Calculated properties

Formula	System	Theory	Remark	Axial component of the ⁴⁷Ti hyperfine tensor, (A∥ − a_iso)/2 [MHz]
B1 magnesium oxide	fluorine-titanium pair (F_{O}–Ti_{Mg}), charge +1, spin 1, about C4v symmetry, nucleus: Ti with 5 O at 2.13 to 2.16 Å and 1 F at 2.24 Å, part of the defect and with the most spin	HSE06	transition-metal guests' couplings missed their lab check; the orbital term is left out, and may be large	-7.53